Calculated properties

Q: What does PBEsol+SOC give for NiPtCuGa in Pmmm?
A: The energy of the highest-frequency phonon mode is 32 meV.

Q: What does r2SCAN give for LaPt4Ge12 in Im-3?
A: The energy of the highest-frequency phonon mode is 29 meV.

Q: What does r2SCAN give for Ga4Sr in No. 139?
A: The energy of the highest-frequency phonon mode is 29 meV.

Q: What does r2SCAN give for GaGeHf4 in No. 97?
A: The energy of the highest-frequency phonon mode is 30 meV.

Q: What does r2SCAN give for BaP2Ru2 in No. 139?
A: The energy of the highest-frequency phonon mode is 50 meV.

Task: estimate the r2SCAN result for PPdSr in No. 194.
Answer: energy of the highest-frequency phonon mode 38 meV

Task: estimate the r2SCAN result for BMgRh in No. 180.
Answer: energy of the highest-frequency phonon mode 88 meV

Q: What does r2SCAN give for Er2Mg2Ru in I4/mmm?
A: The energy of the highest-frequency phonon mode is 29 meV.